DFT results

At the r2SCAN meta-GGA level, Cu2Ag7 in I4/mmm shows a λ × mean-squared phonon energy of 33.2 meV² and a logarithmic average phonon frequency ω<sub>log</sub> in r2SCAN, including any spin-orbit correction of 11.0 meV. According to r2SCAN meta-GGA, NbMoB in Cmcm has a λ × mean-squared phonon energy of 406 meV² and a logarithmic average phonon frequency ω<sub>log</sub> in r2SCAN, including any spin-orbit correction of 28.6 meV. At the Eliashberg theory (on r2SCAN's linear response, with PBEsol's spin-orbit correction) level, Pt<sub>2</sub>Te in P6<sub>3</sub>/mmc shows a λ × mean-squared phonon energy of 78.5 meV² and a logarithmic average phonon frequency ω<sub>log</sub> in r2SCAN, including any spin-orbit correction of 10.9 meV. At the Eliashberg theory (on r2SCAN's linear response, with PBEsol's spin-orbit correction) level, ZrPtGa in P-62c shows a λ × mean-squared phonon energy of 88.3 meV² and a logarithmic average phonon frequency ω<sub>log</sub> in r2SCAN, including any spin-orbit correction of 12.5 meV. At the Eliashberg theory (on r2SCAN's linear response, with PBEsol's spin-orbit correction) level, Ta<sub>2</sub>Ir<sub>6</sub>B in Fm-3m shows a λ × mean-squared phonon energy of 118 meV² and a logarithmic average phonon frequency ω<sub>log</sub> in r2SCAN, including any spin-orbit correction of 13.3 meV. At the r2SCAN meta-GGA level, Zr2Si in I4/mcm shows a λ × mean-squared phonon energy of 132 meV² and a logarithmic average phonon frequency ω<sub>log</sub> in r2SCAN, including any spin-orbit correction of 21.4 meV. According to r2SCAN meta-GGA, Y<sub>3</sub>InN in Pm-3m has a λ × mean-squared phonon energy of 162 meV² and a logarithmic average phonon frequency ω<sub>log</sub> in r2SCAN, including any spin-orbit correction of 21.4 meV. According to Eliashberg theory (on r2SCAN's linear response, with PBEsol's spin-orbit correction), BiPdTe in P213 has a λ × mean-squared phonon energy of 64.5 meV² and a logarithmic average phonon frequency ω<sub>log</sub> in r2SCAN, including any spin-orbit correction of 9.9 meV. According to r2SCAN meta-GGA, Ba<sub>2</sub>Mg in I4/mmm has a λ × mean-squared phonon energy of 43 meV² and a logarithmic average phonon frequency ω<sub>log</sub> in r2SCAN, including any spin-orbit correction of 8.2 meV. According to r2SCAN meta-GGA, LiMg6Rh2 in P42/mnm has a λ × mean-squared phonon energy of 128 meV² and a logarithmic average phonon frequency ω<sub>log</sub> in r2SCAN, including any spin-orbit correction of 15.6 meV. At the Eliashberg theory (on r2SCAN's linear response, with PBEsol's spin-orbit correction) level, Sc<sub>3</sub>PtAl<sub>3</sub>Si<sub>2</sub> in P-62m shows a λ × mean-squared phonon energy of 336 meV² and a logarithmic average phonon frequency ω<sub>log</sub> in r2SCAN, including any spin-orbit correction of 21.9 meV. At the Eliashberg theory (on r2SCAN's linear response, with PBEsol's spin-orbit correction) level, Ta<sub>4</sub>W<sub>3</sub> in I4/mmm shows a λ × mean-squared phonon energy of 141 meV² and a logarithmic average phonon frequency ω<sub>log</sub> in r2SCAN, including any spin-orbit correction of 14.9 meV. According to r2SCAN meta-GGA, Pd2Si in I4/mmm has a λ × mean-squared phonon energy of 128 meV² and a logarithmic average phonon frequency ω<sub>log</sub> in r2SCAN, including any spin-orbit correction of 15.2 meV. At the Eliashberg theory (on r2SCAN's linear response, with PBEsol's spin-orbit correction) level, IST in Immm shows a λ × mean-squared phonon energy of 51.2 meV² and a logarithmic average phonon frequency ω<sub>log</sub> in r2SCAN, including any spin-orbit correction of 9.6 meV. At the r2SCAN meta-GGA level, CaSc<sub>4</sub>Rh<sub>5</sub> in P4/mmm shows a λ × mean-squared phonon energy of 39.8 meV² and a logarithmic average phonon frequency ω<sub>log</sub> in r2SCAN, including any spin-orbit correction of 17.7 meV. According to r2SCAN meta-GGA, WCoB in Pnma has a λ × mean-squared phonon energy of 169 meV² and an ω<sub>log</sub> (r2SCAN) of 28.9 meV.